At the r2SCAN (VASP, relaxed) level, Al in a void of the film (site 2, with 2 Ti and 8 Si as neighbours) at a contact of amorphous Ti0.50Si0.50 on Si, sample 8 shows a segregation energy E$_{seg}$ from the bulk of -0.58 eV, an electron injection barrier shift of -0.273 eV and a change in volume relative to the undoped structure of 7.10 Å3.